Calculated properties

Q: What does harmonic transition-state theory on optB88-vdW//rev-vdW-DF2 give for the reaction RuCl2(CO)3* + Si* → RuCl(CO)3* + SiCl* on Ru/Si-terminated CsCl-type RuSi(110) (remark: the same calculation in rev-vdW-DF2 missed its lab check on barriers)?
A: The log10 of the forward reaction rate per site in s⁻¹ at unit coverages and 200 °C is 8.9, the log10 of the forward reaction rate per site in s⁻¹ at unit coverages and 300 °C is 9.5, the log10 of the forward reaction rate per site in s⁻¹ at unit coverages and 400 °C is 10.0 and the log10 of the site-normalized backward rate constant in s⁻¹ at unit coverages, 300 °C is 2.2.

Task: estimate the r²SCAN + T-matrix and Boltzmann transport result for the point defect B_Al in cubic AlP (electrically neutral, 1x10^20 defects/cc) (remark: this method missed its lab check).
Answer: lattice thermal conductivity (T = 300 K, boundary mean free path Λb = 20 nm) 11.6 W/m·K, lattice thermal conductivity (T = 300 K, boundary mean free path Λb = 100 nm) 25.0 W/m·K and lattice thermal conductivity (T = 300 K, boundary mean free path Λb = 1000 nm) 47.3 W/m·K